With r²SCAN, we obtain for an O atom (of a hydroxyl; neighbours In at 2.08 Å (which has 4 O), In at 2.15 Å (5 O); H at 0.981 Å; 0.98 Å from the defect) at an O vacancy holding two H (charge +2; as one H on metal and a hydroxyl; the missing O was bonded to 4 In; nearest metals In at 2.3 Å, In at 2.3 Å, In at 2.3 Å, In at 2.6 Å and Ga at 3.6 Å) in InGaZnO<sub>4</sub> (amorphous, low density, 5.53 g/cm³) (remark: not checked against measurements; a learned potential made the glass; without the cell's charged background, about 0.2 eV higher per unit of positive charge; with the core hole its sign may differ) an O 1s binding energy shift in the initial-state approximation, relative to the O mean in the pristine film of 0.53 eV and an initial-state oxygen 1s core-electron binding energy minus that of the same atom without the defect of 1.31 eV.